Relaxed structures from a DFT study of SiH3CH3 adsorbed on Ni-terminated δ-Ni2Si(100) (axes b < a < c) precovered with 5.7 Cl per nm²

They can include metastable forms and reference structures, such as a clean host or a free molecule. Learned potentials proposed many of the starting structures, and made any amorphous part.

A slab (CCl6H6Ni48Si25), relaxed in rev-vdW-DF2 with the first 32 atoms held:
86
Lattice="10.2355 0 0 -0.551 10.2207 0 0 0 25" pbc="T T F"
Ni 0.311 1.679 6
Ni 7.85 4.234 6
Ni 5.154 6.789 6
Ni 2.457 9.344 6
Ni 4.737 0.949 6.646
Ni 2.041 3.504 6.646
Ni 9.58 6.059 6.646
Ni 6.883 8.614 6.646
Si 9.008 0.055 6.872
Si 6.311 2.61 6.872
Si 3.615 5.165 6.872
Si 0.918 7.72 6.872
Si 2.542 1.332 7.232
Si -0.155 3.887 7.232
Si 7.384 6.443 7.232
Si 4.687 8.998 7.232
Ni 8.507 2.226 7.459
Ni 5.81 4.782 7.459
Ni 3.114 7.337 7.459
Ni 0.417 9.892 7.459
Ni 6.777 0.401 8.104
Ni 4.081 2.956 8.104
Ni 1.384 5.511 8.104
Ni 8.923 8.067 8.104
Ni 0.762 2.154 8.508
Ni 8.3 4.709 8.508
Ni 5.604 7.264 8.508
Ni 2.907 9.819 8.508
Ni 9.268 0.329 9.154
Ni 6.571 2.884 9.154
Ni 3.874 5.439 9.154
Ni 1.178 7.994 9.154
Si 4.986 1.212 9.297
Si 2.291 3.768 9.302
Si 9.827 6.325 9.312
Si 7.135 8.874 9.308
Si 0.672 10.16 9.739
Si 8.748 2.466 9.783
Si 6.061 5.045 9.765
Si 3.337 7.591 9.787
Ni 2.786 1.589 9.917
Ni 0.082 4.139 9.9
Ni 4.923 9.246 9.898
Ni 7.633 6.705 9.957
Ni 4.504 3.399 10.533
Ni 7.194 0.845 10.56
Ni 1.799 5.958 10.565
Ni 9.39 8.547 10.573
Ni 7.913 4.259 11.015
Ni 5.176 6.849 11.015
Ni 0.322 1.664 11.078
Ni 2.43 9.355 11.095
Ni 4.714 0.88 11.53
Ni 1.975 3.472 11.534
Ni 9.58 6.009 11.562
Ni 6.829 8.608 11.555
Si 6.245 2.552 11.928
Si 3.562 5.093 11.919
Si 0.854 7.689 12.03
Si 8.426 10.211 11.975
Ni 5.776 4.743 12.214
Si 2.506 1.288 12.26
Si -0.204 3.841 12.275
Si 7.414 6.469 12.338
Ni 3.073 7.288 12.349
Si 4.642 8.945 12.271
Ni 8.464 2.181 12.35
Ni 0.395 9.883 12.565
Ni 4.062 2.932 12.872
Ni 8.935 8.082 12.92
Ni 6.798 0.406 13.017
Ni 1.388 5.527 13.021
H 1.215 0.114 14.025
Cl 6.573 5.577 14.199
H 8.686 7.906 14.438
Cl 5.049 9.319 14.446
Cl 7.656 1.984 14.467
Cl 0.15 4.264 14.453
Cl 2.972 6.417 14.457
Cl 3.148 1.94 14.572
Si -0.482 9.249 14.707
H 9.355 0.025 15.271
H 1.296 7.808 15.718
C 0.575 8.551 16.078
H 1.128 9.368 16.565
H -0.077 8.078 16.829

A slab (CCl6H6Ni48Si25), relaxed in rev-vdW-DF2 with the first 32 atoms held:
86
Lattice="10.2355 0 0 -0.551 10.2207 0 0 0 25" pbc="T T F"
Ni 0.311 1.679 6
Ni 7.85 4.234 6
Ni 5.154 6.789 6
Ni 2.457 9.344 6
Ni 4.737 0.949 6.646
Ni 2.041 3.504 6.646
Ni 9.58 6.059 6.646
Ni 6.883 8.614 6.646
Si 9.008 0.055 6.872
Si 6.311 2.61 6.872
Si 3.615 5.165 6.872
Si 0.918 7.72 6.872
Si 2.542 1.332 7.232
Si -0.155 3.887 7.232
Si 7.384 6.443 7.232
Si 4.687 8.998 7.232
Ni 8.507 2.226 7.459
Ni 5.81 4.782 7.459
Ni 3.114 7.337 7.459
Ni 0.417 9.892 7.459
Ni 6.777 0.401 8.104
Ni 4.081 2.956 8.104
Ni 1.384 5.511 8.104
Ni 8.923 8.067 8.104
Ni 0.762 2.154 8.508
Ni 8.3 4.709 8.508
Ni 5.604 7.264 8.508
Ni 2.907 9.819 8.508
Ni 9.268 0.329 9.154
Ni 6.571 2.884 9.154
Ni 3.874 5.439 9.154
Ni 1.178 7.994 9.154
Si 4.984 1.216 9.288
Si 2.288 3.766 9.29
Si 9.83 6.32 9.292
Si 7.138 8.875 9.285
Si 8.757 2.491 9.739
Si 6.061 5.023 9.784
Si 3.368 7.608 9.764
Si 0.642 10.158 9.784
Ni 2.772 1.588 9.905
Ni 0.089 4.142 9.921
Ni 7.632 6.687 9.901
Ni 4.945 9.268 9.901
Ni 4.505 3.389 10.549
Ni 1.818 5.97 10.545
Ni 7.223 0.876 10.566
Ni 9.341 8.518 10.557
Ni 5.171 6.804 11.039
Ni 2.459 9.358 11.044
Ni 0.278 1.71 11.112
Ni 7.889 4.217 11.091
Ni 4.66 0.937 11.522
Ni 2.002 3.492 11.534
Ni 9.575 6.019 11.537
Ni 6.89 8.538 11.515
Si 3.576 5.135 11.872
Si 0.892 7.682 11.883
Si 8.924 0.01 11.986
Si 6.253 2.519 11.987
Si 4.672 8.977 12.197
Si 2.472 1.31 12.263
Si -0.206 3.833 12.291
Ni 5.777 4.729 12.324
Si 7.367 6.375 12.258
Ni 3.115 7.334 12.416
Ni 0.363 9.856 12.363
Ni 8.428 2.178 12.553
Ni 6.725 0.34 12.899
Ni 4.082 2.983 13
Ni 1.449 5.575 12.997
Ni 8.949 8.069 13.004
H 8.523 2.593 14.07
Cl 2.873 1.701 14.44
Cl 7.706 6.805 14.431
H 6.054 10.2 14.395
Cl 0.287 4.334 14.458
Cl 5.178 4.382 14.469
Cl 2.685 6.827 14.523
Cl 0.109 9.133 14.486
Si 7.775 1.24 14.72
H 8.936 0.464 15.226
H 5.881 2.34 15.948
C 6.892 1.994 16.189
H 7.464 2.839 16.6
H 6.828 1.21 16.961

A slab (CCl6H6Ni48Si25), relaxed in rev-vdW-DF2 with the first 32 atoms held:
86
Lattice="10.2355 0 0 -0.551 10.2207 0 0 0 25" pbc="T T F"
Ni 0.311 1.679 6
Ni 7.85 4.234 6
Ni 5.154 6.789 6
Ni 2.457 9.344 6
Ni 4.737 0.949 6.646
Ni 2.041 3.504 6.646
Ni 9.58 6.059 6.646
Ni 6.883 8.614 6.646
Si 9.008 0.055 6.872
Si 6.311 2.61 6.872
Si 3.615 5.165 6.872
Si 0.918 7.72 6.872
Si 2.542 1.332 7.232
Si -0.155 3.887 7.232
Si 7.384 6.443 7.232
Si 4.687 8.998 7.232
Ni 8.507 2.226 7.459
Ni 5.81 4.782 7.459
Ni 3.114 7.337 7.459
Ni 0.417 9.892 7.459
Ni 6.777 0.401 8.104
Ni 4.081 2.956 8.104
Ni 1.384 5.511 8.104
Ni 8.923 8.067 8.104
Ni 0.762 2.154 8.508
Ni 8.3 4.709 8.508
Ni 5.604 7.264 8.508
Ni 2.907 9.819 8.508
Ni 9.268 0.329 9.154
Ni 6.571 2.884 9.154
Ni 3.874 5.439 9.154
Ni 1.178 7.994 9.154
Si 4.984 1.214 9.308
Si 2.293 3.766 9.312
Si 9.83 6.323 9.302
Si 7.133 8.877 9.297
Si 6.065 5.051 9.74
Si 8.734 2.48 9.783
Si 3.356 7.574 9.787
Si 0.667 10.156 9.765
Ni 0.084 4.137 9.9
Ni 7.627 6.7 9.917
Ni 4.923 9.247 9.898
Ni 2.79 1.595 9.958
Ni 9.342 8.513 10.533
Ni 7.198 0.841 10.56
Ni 4.535 3.449 10.573
Ni 1.807 5.95 10.565
Ni 0.333 1.742 11.016
Ni 2.516 9.37 11.015
Ni 7.836 4.244 11.077
Ni 5.165 6.764 11.095
Ni 9.551 5.991 11.535
Ni 6.816 8.587 11.53
Ni 4.733 0.894 11.555
Ni 1.99 3.502 11.562
Si 0.849 7.664 11.919
Si 8.402 10.206 11.928
Si 6.249 2.575 11.974
Si 3.587 5.099 12.03
Ni 0.38 9.856 12.214
Si 2.567 1.364 12.338
Ni 8.464 2.181 12.35
Si -0.198 3.836 12.275
Si 7.342 6.405 12.26
Si 4.637 8.95 12.272
Ni 3.067 7.294 12.35
Ni 5.803 4.759 12.563
Ni 4.095 2.97 12.92
Ni 8.9 8.046 12.872
Ni 6.781 0.421 13.017
Ni 1.4 5.516 13.021
H 6.248 5.047 14.022
Cl 1.721 0.475 14.2
H 3.93 2.717 14.44
Cl 4.988 9.377 14.446
Cl 8.311 1.364 14.467
Cl 0.205 4.212 14.452
Cl 2.203 7.146 14.458
Cl 7.957 7.08 14.571
Si 5.219 3.85 14.706
H 6.262 2.952 15.271
H 3.703 5.566 15.715
C 4.475 4.876 16.076
H 5.269 5.462 16.563
H 4.028 4.206 16.827

A slab (CCl6H6Ni48Si25), relaxed in rev-vdW-DF2 with the first 32 atoms held:
86
Lattice="10.2355 0 0 -0.551 10.2207 0 0 0 25" pbc="T T F"
Ni 0.311 1.679 6
Ni 7.85 4.234 6
Ni 5.154 6.789 6
Ni 2.457 9.344 6
Ni 4.737 0.949 6.646
Ni 2.041 3.504 6.646
Ni 9.58 6.059 6.646
Ni 6.883 8.614 6.646
Si 9.008 0.055 6.872
Si 6.311 2.61 6.872
Si 3.615 5.165 6.872
Si 0.918 7.72 6.872
Si 2.542 1.332 7.232
Si -0.155 3.887 7.232
Si 7.384 6.443 7.232
Si 4.687 8.998 7.232
Ni 8.507 2.226 7.459
Ni 5.81 4.782 7.459
Ni 3.114 7.337 7.459
Ni 0.417 9.892 7.459
Ni 6.777 0.401 8.104
Ni 4.081 2.956 8.104
Ni 1.384 5.511 8.104
Ni 8.923 8.067 8.104
Ni 0.762 2.154 8.508
Ni 8.3 4.709 8.508
Ni 5.604 7.264 8.508
Ni 2.907 9.819 8.508
Ni 9.268 0.329 9.154
Ni 6.571 2.884 9.154
Ni 3.874 5.439 9.154
Ni 1.178 7.994 9.154
Si 4.995 1.209 9.291
Si 2.291 3.773 9.304
Si 9.825 6.324 9.281
Si 7.134 8.876 9.284
Si 8.754 2.497 9.763
Si 6.044 5.037 9.78
Si 3.369 7.601 9.763
Si 0.671 10.153 9.765
Ni 2.792 1.593 9.87
Ni 0.09 4.15 9.903
Ni 7.625 6.702 9.904
Ni 4.941 9.256 9.911
Ni 1.804 5.978 10.519
Ni 7.237 0.859 10.571
Ni 4.493 3.384 10.588
Ni 9.359 8.546 10.567
Ni 0.309 1.688 11.043
Ni 7.865 4.26 11.066
Ni 5.174 6.825 11.091
Ni 2.477 9.359 11.076
Ni 4.766 0.891 11.531
Ni 9.532 6.075 11.523
Ni 6.894 8.601 11.53
Ni 2.018 3.475 11.559
Si 9.001 0.035 11.935
Si 6.309 2.559 11.899
Si 3.545 5.12 11.9
Si 0.873 7.696 11.912
Si 2.532 1.311 12.141
Si -0.165 3.91 12.223
Ni 5.747 4.714 12.342
Si 7.338 6.396 12.259
Si 4.687 8.929 12.268
Ni 3.066 7.295 12.39
Ni 8.52 2.232 12.46
Ni 0.426 9.894 12.464
Ni 1.352 5.516 12.92
Ni 6.867 0.406 13.029
Ni 8.978 8.102 13.023
Ni 4.065 2.781 13.094
H 4.422 1.632 14.081
Cl 7.783 6.748 14.416
Cl 5.189 9.229 14.443
Cl 5.063 4.422 14.457
Cl 2.352 6.719 14.507
Cl 7.921 1.779 14.569
Cl -0.171 9.423 14.57
H 1.094 2.512 14.915
H 3.046 0.289 15.373
Si 3.416 1.731 15.37
H 2.12 3.871 15.484
C 1.899 2.803 15.604
H 4.476 2.016 16.376
H 1.545 2.628 16.634

A slab (CCl6H6Ni48Si25), relaxed in rev-vdW-DF2 with the first 32 atoms held:
86
Lattice="10.2355 0 0 -0.551 10.2207 0 0 0 25" pbc="T T F"
Ni 0.311 1.679 6
Ni 7.85 4.234 6
Ni 5.154 6.789 6
Ni 2.457 9.344 6
Ni 4.737 0.949 6.646
Ni 2.041 3.504 6.646
Ni 9.58 6.059 6.646
Ni 6.883 8.614 6.646
Si 9.008 0.055 6.872
Si 6.311 2.61 6.872
Si 3.615 5.165 6.872
Si 0.918 7.72 6.872
Si 2.542 1.332 7.232
Si -0.155 3.887 7.232
Si 7.384 6.443 7.232
Si 4.687 8.998 7.232
Ni 8.507 2.226 7.459
Ni 5.81 4.782 7.459
Ni 3.114 7.337 7.459
Ni 0.417 9.892 7.459
Ni 6.777 0.401 8.104
Ni 4.081 2.956 8.104
Ni 1.384 5.511 8.104
Ni 8.923 8.067 8.104
Ni 0.762 2.154 8.508
Ni 8.3 4.709 8.508
Ni 5.604 7.264 8.508
Ni 2.907 9.819 8.508
Ni 9.268 0.329 9.154
Ni 6.571 2.884 9.154
Ni 3.874 5.439 9.154
Ni 1.178 7.994 9.154
Si 4.996 1.208 9.297
Si 2.292 3.769 9.283
Si 9.825 6.331 9.299
Si 7.132 8.878 9.312
Si 8.744 2.475 9.771
Si 6.048 5.032 9.77
Si 3.351 7.589 9.767
Si 0.651 10.142 9.773
Ni 2.784 1.588 9.889
Ni 0.089 4.144 9.89
Ni 7.62 6.688 9.914
Ni 4.919 9.246 9.916
Ni 7.203 0.797 10.537
Ni 9.295 8.513 10.54
Ni 4.538 3.39 10.574
Ni 1.795 5.991 10.58
Ni 0.384 1.754 11.063
Ni 7.848 4.287 11.079
Ni 5.148 6.786 11.077
Ni 2.509 9.343 11.081
Ni 4.689 0.938 11.526
Ni 2.039 3.504 11.517
Ni 9.57 6.012 11.529
Ni 6.83 8.559 11.542
Si 3.575 5.124 11.914
Si 6.273 2.543 12.011
Si 0.854 7.677 12.009
Si 2.506 1.31 12.245
Ni 8.486 2.181 12.161
Si -0.176 3.853 12.246
Ni 0.373 9.868 12.167
Si 8.38 10.195 12.151
Si 7.333 6.381 12.261
Si 4.628 8.949 12.266
Ni 5.761 4.737 12.438
Ni 3.072 7.289 12.443
Ni 6.749 0.407 12.897
Ni 8.928 8.039 12.904
Ni 4.078 2.976 13.028
Ni 1.397 5.516 13.042
Cl 2.813 1.65 14.419
Cl 0.138 4.166 14.426
Cl 7.822 6.885 14.447
Cl 5.095 9.485 14.451
Cl 5.27 4.192 14.564
Cl 2.597 6.736 14.571
H 0.821 9.208 15.172
C 0.265 9.282 16.12
H -0.385 10.169 16.074
H -0.373 8.39 16.208
H 2.861 0.389 17.46
H 2.347 8.19 17.605
Si 1.457 9.388 17.575
H 0.7 9.457 18.859
